Calculated properties

Compound & Symmetry & Theory & Remark & E − E(R-3m ordering) [meV atom⁻¹] \\
\hline
CoCu & Imma & DFT-PBEsol & doubtful & 14.76 \\